First-principles data

* hexagonal La2O3, silicon–silicon complex (SiLa–SiLa), charge 0, C1 but nearly Cs symmetry, atom: the defect's Si with the longer distance to its nearest O, with 3 O and 1 La as neighbours: r2SCAN largest eigenvalue of the on-site force-constant matrix (all other atoms held fixed) 24.7 eV/Å², self-force constant along the middle principal axis with the rest of the lattice frozen 22.8 eV/Å², self-force constant along the softest principal axis with the rest of the lattice frozen 13.0 eV/Å²
* wurtzite GaN (P63mc), magnesium incorporated on the gallium sublattice (MgGa), charge -1, C3v symmetry, atom: the defect's Mg, with 4 N as neighbours: r2SCAN largest eigenvalue of the on-site force-constant matrix (all other atoms held fixed) 14.4 eV/Å², self-force constant along the middle principal axis with the rest of the lattice frozen 14.4 eV/Å², self-force constant along the softest principal axis with the rest of the lattice frozen 13.1 eV/Å²
* diamond-cubic Ge, oxygen–silicon complex (O_i–Si_Ge), at the measured lattice, charge 0, Cs symmetry, atom: the defect's Si, with 1 O and 3 Ge as neighbours: r2SCAN largest eigenvalue of the on-site force-constant matrix (all other atoms held fixed) 35.5 eV/Å², self-force constant along the middle principal axis with the rest of the lattice frozen 14.8 eV/Å², self-force constant along the softest principal axis with the rest of the lattice frozen 13.9 eV/Å²